Simulation summary

At the r2SCAN level, tetragonal Pd1 Zn1 Zr2 (space group P4/mmm) shows a shortest Zr–Zn bond length of 2.88 Å and a shortest Zr–Pd bond length of 2.89 Å. At the r2SCAN+U level, monoclinic Co1 Nb1 O5 Sr1 (space group C2/c) shows a shortest Co–O bond length of 1.85 Å, a shortest Nb–O bond length of 1.96 Å and a shortest Sr–O bond length of 2.49 Å. According to r2SCAN, tetragonal Ga1 Ta1 V2 (space group P4/mmm) has a shortest Ta–V bond length of 2.71 Å and a shortest V–Ga bond length of 2.71 Å. At the r2SCAN+rVV10 level, triclinic C16H13N3 (space group P-1) shows a shortest H–N bond length of 1.01 Å, a shortest C–H bond length of 1.08 Å, a shortest C–N bond length of 1.16 Å and a first-neighbor distance r(C–C) of 1.38 Å. According to r2SCAN, monoclinic Bi1 Ca1 Gd1 O6 Ra1 (space group C2/c) has a shortest Bi–O bond length of 2.08 Å, a shortest Gd–O bond length of 2.23 Å, a shortest Ca–O bond length of 2.40 Å and a shortest Ra–O bond length of 2.78 Å. According to r2SCAN+U, ZnFeVO4 (space group C2/m) has a shortest Zn–O bond length of 1.96 Å, a shortest V–O bond length of 1.99 Å and a shortest Fe–O bond length of 2.01 Å. At the r2SCAN+U level, orthorhombic F2 O5 Rb3 U2 (space group Cmcm) shows a shortest U–O bond length of 2.13 Å, a shortest U–F bond length of 2.34 Å, a shortest Rb–F bond length of 2.78 Å and a shortest Rb–O bond length of 3.03 Å. According to r2SCAN, monoclinic F5 Lu1 Ra1 (space group C2/c) has a shortest Lu–F bond length of 2.19 Å and a shortest Ra–F bond length of 2.73 Å. According to r2SCAN, tetragonal Cu1 Ge2 Ru1 Sr1 (space group I-4m2) has a shortest Cu–Ge bond length of 2.44 Å, a shortest Ru–Ge bond length of 2.44 Å and a shortest Sr–Ge bond length of 3.27 Å. According to r2SCAN, monoclinic Ca2 Ga1 Rh2 Sn3 (space group Cm) has a shortest Rh–Ga bond length of 2.60 Å, a shortest Rh–Sn bond length of 2.67 Å and a shortest Ca–Rh bond length of 2.93 Å. At the r2SCAN level, ZnSnF4 (space group P-1) shows a shortest Zn–F bond length of 1.99 Å and a shortest Sn–F bond length of 2.10 Å. According to r2SCAN+rVV10, La4FeBi2 (space group I4/mmm) has a shortest La–Fe bond length of 2.48 Å and a shortest La–Bi bond length of 3.36 Å. At the r2SCAN level, trigonal Li6 N6 Ti2 U1 (space group P-31m) shows a shortest Li–N bond length of 1.99 Å, a shortest Ti–N bond length of 2.19 Å and a shortest U–N bond length of 2.23 Å. According to r2SCAN+rVV10, LiPaCl6 (space group C2/m) has a shortest Li–Cl bond length of 2.54 Å and a shortest Pa–Cl bond length of 2.54 Å. At the r2SCAN level, monoclinic Na3CmV2O8 (space group P2_1/c) shows a shortest V–O bond length of 1.67 Å, a shortest Na–O bond length of 2.29 Å and a d_NN(Cm–O) of 2.33 Å. According to r2SCAN+rVV10, monoclinic Br2 Fr5 H3 (space group C2/m) has a shortest Fr–H bond length of 3.05 Å and a shortest Fr–Br bond length of 3.70 Å. According to r2SCAN+U, monoclinic Br8 Np1 Rb1 Sn2 (space group P2/m) has a shortest Sn–Br bond length of 2.90 Å, a shortest Np–Br bond length of 2.91 Å and a shortest Rb–Br bond length of 3.31 Å. At the r2SCAN+rVV10 level, orthorhombic K1 Mn1 Pu2 Se4 (space group Cmcm) shows a shortest Mn–Se bond length of 2.48 Å, a shortest Pu–Se bond length of 2.90 Å and a shortest K–Se bond length of 3.27 Å. At the r2SCAN level, hexagonal Al3 Co1 Y8 (space group P6_3mc) shows a shortest Y–Co bond length of 2.72 Å and a shortest Y–Al bond length of 3.01 Å. At the r2SCAN+rVV10 level, orthorhombic Br5 Li2 Tl3 (space group Immm) shows a shortest Li–Br bond length of 2.55 Å and a shortest Tl–Br bond length of 3.37 Å. According to r2SCAN+U+rVV10, triclinic Br8 Cs1 V2 (space group P-1) has a shortest V–Br bond length of 2.32 Å and a shortest Cs–Br bond length of 3.78 Å. According to r2SCAN+rVV10, C7H9BO3 (space group P21/c) has a shortest H–O bond length of 0.97 Å, a shortest C–H bond length of 1.08 Å, a shortest C–O bond length of 1.36 Å, a shortest B–O bond length of 1.37 Å and a first-neighbor distance r(C–C) of 1.38 Å. At the r2SCAN level, cubic Bi1 O6 Ra2 Sc1 (space group Fm-3m) shows a shortest Bi–O bond length of 2.12 Å, a shortest Sc–O bond length of 2.12 Å and a shortest Ra–O bond length of 3.00 Å. At the r2SCAN level, YRhPdGe2 (space group I-4m2) shows a first-neighbor distance r(Ge–Ge) of 2.45 Å, a shortest Pd–Ge bond length of 2.48 Å, a shortest Rh–Ge bond length of 2.48 Å and a shortest Y–Ge bond length of 3.17 Å.